Simulation summary

Compound & Method & Magnetic moment per atom [Bohr magnetons per atom] \\
\hline
Nb$_{6}$Fe$_{7}$ mu phase & r2SCAN & 1.1 \\